Simulation summary

Formula & Symmetry & System & Functional & Remark & Result \\
\hline
Na4GeO4 & P-1 & S substituting for O (site 2 of 4), 1 in 16 & DFT (PBEsol) & - & substitutional energy 2.21 eV \\
La2AlSi & Amm2, No. 38 & V_La^{0} (next to 3 Al and 4 Si), 48-atom supercell, elemental reference states & HSE06 hybrid DFT & doubtful: it includes the strain energy of another functional's geometry & formation enthalpy 3.19 eV \\
Ni8Ga2Sb (001) & C2/m, No. 12 & 5.5 Å slab & HSE06 hybrid DFT & - & computed band gap 0.00 eV \\
BaGa2Si2 & Cmcm, No. 63 & V_Si^{0}, 30-atom supercell, elemental reference states & r2SCAN+rVV10 & - & formation enthalpy 1.53 eV \\
ordered Hf0.75Zr0.25Si2 & Cm, No. 8 & - & r2SCAN meta-GGA & - & density 7.215 g/cm³; ⟨d_NN⟩ 2.555 angstrom; cell length a 7.327 angstrom; lattice constant b 7.299 angstrom; c lattice constant 7.554 angstrom; angle β between the conventional lattice vectors a and c 104.0 degrees \\
IrRh8 & I4/mmm, No. 139 & - & PET-OMAD-S (machine-learned potential) & - & B_0 285 GPa \\
Cd6ZnSe3Te4 & Cm & - & DFT (PBEsol) & - & computed widest band gap in the vicinity of the Fermi level 0.460 eV; computed gap between the highest occupied and lowest unoccupied levels 0.460 eV \\
In3Al2N2P3 & Imm2 & - & DFT (PBEsol) & - & formation energy -0.24 eV per atom \\
tristrontium dibismuthide (11-20) & P-3m1, No. 164 & 5.6 Å slab & r2SCAN meta-GGA & - & computed smallest direct gap 0.717 eV \\
Ba2MgRuO6 & Fm-3m, No. 225 & Sn_Mg, substituted fraction x = 1/4 & r2SCAN meta-GGA & not the ground state; doubtful & substitutional energy 0.73 eV \\
Co3Ag & P-6m2 & - & WC & - & magnetic moment per atom 1.18 μ_B/atom \\
MoCoGa (110) & F-43m, No. 216 & 7.9 Å slab & r2SCAN meta-GGA & - & vacuum work function 4.46 eV \\
La3Pd2Ag & R-3c, No. 167 & V_La^{0}, 24-atom supercell, elemental reference states & GAM & doubtful: it includes the strain energy of another functional's geometry & formation enthalpy 1.48 eV \\
TaMnPt2 (100) & I4/mmm, No. 139 & 3.9 Å slab & DFT (PBEsol) & - & surface energy γ 2.61 J/m2 \\
Hf5TiCo4Li6 & Amm2, No. 38 & - & DFT (PBEsol) & - & mean atomic volume 16.0 Å³ per atom \\
TaSe2 & P-6m2 & sheet, 4 layers & r2SCAN+rVV10 & - & DOS near E_F (about ±0.2 eV) 0.770 states/eV per atom \\